silicon arsenide, point defect As(Si)[0] (site 2 of 3) in a sheet, 36-atom cell, As-rich growth conditions / r2SCAN / formation energy: 1.11 eV